Q: What does PBEsol give for tetragonal Zr₃HfO₈ in P-4m2 (shear strain of +6.75% between the [001] and [110] directions)?
A: The average nearest-neighbor distance is 2.064 Å, the shortest bond length from O to its first coordination sphere is 2.055 Å and the maximum first-shell bond length around oxygen is 2.075 Å.

Task: estimate the PBEsol result for cubic GaReBe₄ in F-43m (+3% [111] uniaxial strain, lateral dimensions fixed).
Answer: average nearest-neighbor distance 2.275 Å, shortest bond length from Re to its first coordination sphere 2.551 Å and maximum first-shell bond length around rhenium 2.701 Å

Q: What does PBEsol give for tetragonal GeSb₂Te₄ in I-4m2 (at the lattice parameters of SnSb₂Te₄)?
A: The average nearest-neighbor distance is 3.031 Å and the average Ge-site bond length (6 nearest neighbors) is 3.041 Å.

Task: estimate the r2SCAN result for rhombohedral AlSc₅N₆ in R3 (at the lattice parameters of Ga₅AlN₆).
Answer: average nearest-neighbor distance 1.894 Å and average Sc-site bond length (4 nearest neighbors) 1.991 Å

Task: estimate the PBEsol result for Sn3GeO8 in C2/m (+3% biaxial strain in the (001) plane, other dimensions held).
Answer: average nearest-neighbor distance 2.010 Å, shortest bond length from Sn to its first coordination sphere 2.067 Å and maximum first-shell bond length around tin 2.130 Å

Q: What does PBEsol give for cubic LiSi in Fd-3m (remark: doubtful)?
A: The average nearest-neighbor distance is 2.672 Å.

Q: What does PBE give for monoclinic SnGeTe₂ in Pm (biaxially strained by +3% in the (001) plane, cell otherwise fixed)?
A: The average nearest-neighbor distance is 2.913 Å, the shortest bond length from Ge to its first coordination sphere is 2.843 Å and the maximum first-shell bond length around germanium is 2.899 Å.

Q: What does PBEsol give for rhombohedral RuBiO₃ in R3c (biaxially strained by +2% in the (11-20) plane, cell otherwise fixed)?
A: The average nearest-neighbor distance is 2.118 Å, the shortest bond length from Bi to its first coordination sphere is 2.374 Å and the maximum first-shell bond length around bismuth is 2.450 Å.

Task: estimate the PBE result for MgCd3Se4 in Amm2 (+3% uniaxial strain along [100], other dimensions held).
Answer: average nearest-neighbor distance 2.666 Å, shortest bond length from Cd to its first coordination sphere 2.695 Å and maximum first-shell bond length around cadmium 2.718 Å

Task: estimate the PBE result for orthorhombic TiNbN in Pmn2₁ (at the lattice parameters of HfTiN).
Answer: average nearest-neighbor distance 2.155 Å and average Nb-site bond length (3 nearest neighbors) 2.212 Å

Task: estimate the PBE result for rutile ZnF₂ (shear strain of +0.75% between the [001] and [100] directions).
Answer: average nearest-neighbor distance 2.066 Å, shortest bond length from F to its first coordination sphere 2.066 Å and maximum first-shell bond length around fluorine 2.074 Å

Q: What does r2SCAN give for a freestanding sheet of Sb₂SeTe₂ (uniaxially strained by +0.75% along a shortest lattice vector)?
A: The average nearest-neighbor distance is 2.953 Å, the geometric thickness (center to center of the outermost atoms) is 7.228 Å, the shortest bond length from Sb to its first coordination sphere is 2.810 Å, the maximum first-shell bond length around antimony is 3.175 Å and the transverse in-plane strain ε_trans is -0.226 %.